| Formula | Space group | System | Method | Remark | Result |
|---|---|---|---|---|---|
| MoGeO2 | R-3m | - | r2SCAN | - | unit-cell parameter a 2.805 Å; unit-cell parameter c 20.79 Å; calculated density 7.053 g/cc; mean distance to the closest neighbouring atom 2.109 Å; average nearest-neighbor distance around Mo (CN = 6) 2.106 Å |
| Hf₂IrPdSi₂ | P2₁/c, No. 14 | superlattice with a 2 + 2 repeat | PBEsol | - | formation enthalpy -1.07 eV/atom |
| Zn₃Co | I4/mmm, No. 139 | - | HSE06 | - | formation enthalpy 0.18 eV/atom |
| BaSrAu3Al4As | Pmm2 | 1 + 1 superlattice | PBEsol | - | D(E) averaged from about 0.4 eV below to about 0.4 eV above EF 0.472 states/eV per atom; largest normal-mode wavenumber at the simulation cell's Brillouin-zone center 297.4 1/cm |
| MnPtNi2 | I-4m2 | - | PBEsol | not the ground state | volume 12.0 Å³/atom |
| LiAuS | Cmcm, No. 63 | - | TM | doubtful: it includes the strain energy of another functional's geometry | formation enthalpy -0.59 eV/atom |
| Ca2AgMg | P21/m | - | PET-MAD-S 1.6 (machine-learned potential) | - | elastic Debye temperature θD 222.5 K |
| Ta₂V₂GeSi | P4mm, No. 99 | - | mBEEF | doubtful: it includes the strain energy of another functional's geometry | formation enthalpy -0.47 eV/atom |
| Ta4MoWFe2 | P4/mmm | 2 + 2 superlattice | r2SCAN | doubtful | orbital moment m_orb of the most strongly magnetic element 0.087 μ_B |
| CuNiZn₂Ge | P2/c, No. 13 | superlattice with a 2 + 2 repeat | PBEsol | - | elastic Debye temperature θD 384.1 K |
| CoNi3S4 | P-43m | - | PBEsol | - | formation enthalpy -0.43 eV/atom |
| antiperovskite Lu₃AlC | - | - | vdW-DF-C09 | - | D(E) averaged from about 0.4 eV below to about 0.4 eV above EF 0.417 states/eV per atom |
| ZrSeTe | P3̄m1, No. 164 | - | LDA | doubtful: it includes the strain energy of another functional's geometry | formation enthalpy -1.10 eV/atom |
| ZrTiTaVN₂ | Pma2, No. 28 | superlattice with a 2 + 2 repeat | PBEsol | - | formation enthalpy -1.28 eV/atom |
| LaBrClI | Pm, No. 6 | superlattice with a 3 + 3 repeat | PBEsol | - | volume 30.8 Å³/atom |
| TiPtNiCd | I4̄m2, No. 119 | - | PBEsol | - | volume 14.7 Å³/atom |
| PtGeSe | P2₁3, No. 198 | - | TASK | - | orientationally averaged effective hole mass (harmonic average) 0.276 m_e |
| VCrW₆ | Pmmn, No. 59 | superlattice with a 2 + 2 repeat | OFR2 | doubtful: it includes the strain energy of another functional's geometry | formation enthalpy -0.01 eV/atom |
| Na2SrCaSb2 | P-4m2 | 4 + 4 superlattice | HSE06 | doubtful | me* 0.57 m_e |
| Fe₆ScAlN | P4/mmm, No. 123 | superlattice with a 2 + 2 repeat | MACE-MPA-0 (machine-learned potential) | - | Voigt–Reuss–Hill shear modulus 48.87 GPa; Hill-averaged Young's modulus 132.8 GPa; elastic stiffness constant C11 255.5 GPa; elastic stiffness constant C12 84.93 GPa; elastic stiffness constant C13 146.1 GPa; elastic stiffness constant C33 160.3 GPa |
| ZrTiPt2Si4 | Amm2 | 1 + 1 superlattice | HSE06 | - | calculated energy gap 0.00 eV |
| Zr3GaC | Cmcm | - | SevenNet-0 (machine-learned potential) | - | Voigt–Reuss–Hill shear modulus 34.34 GPa; Hill-averaged Young's modulus 92.77 GPa; largest normal-mode wavenumber at the simulation cell's Brillouin-zone center 569.5 1/cm; Hill-averaged Poisson ratio 0.351; vL (polycrystal) 4.771 km/s; polycrystalline transverse sound velocity 2.287 km/s |
| FrZnAs | P6̄m2, No. 187 | - | LDA (VWN) | - | calculated energy gap 0.00 eV |
| Hg₂Mg₄S₂Te₃Se | Cm, No. 8 | - | PBEsol | - | formation enthalpy -0.75 eV/atom |
| TaNbMn₂Ni₄ | P4/mmm, No. 123 | superlattice with a 1 + 1 repeat | MS-B86bl | - | formation enthalpy -0.21 eV/atom |
| Cu₄NiAg | Amm2, No. 38 | - | PBEsol | - | calculated density 9.647 g/cc; mean distance to the closest neighbouring atom 2.512 Å; unit-cell parameter a 3.653 Å; lattice parameter b 3.660 Å; unit-cell parameter c 10.84 Å; average nearest-neighbor distance around Cu (CN = 12) 2.573 Å |
| chalcopyrite MgSiAs2 | I-42d | - | r2SCAN+D4 | - | me* 0.34 m_e |
| Ag2AlGaO4 | R-3m | 1 + 1 superlattice | r2SCAN | doubtful | orientationally averaged effective hole mass (harmonic average) 0.789 m_e |
| NiZnGa | P4₂/mmc, No. 131 | - | r2SCAN+rVV10 | - | reflectivity R(λ = 589 nm) 39.44 %; n(589 nm) 1.845; k at 589 nm 2.023; n(193 nm) 1.098; k at 193 nm 2.116 |
| Cs₂PdSb₂ | Cmcm, No. 63 | - | PBEsol | - | calculated energy gap 0.79 eV |
| Ba2SrMgSe4 | P2/m | - | r2SCAN | - | orientationally averaged effective hole mass (harmonic average) 0.478 m_e |
| Li₂SiS₃ | Cc, No. 9 | - | HSE06 | - | calculated energy gap 4.27 eV |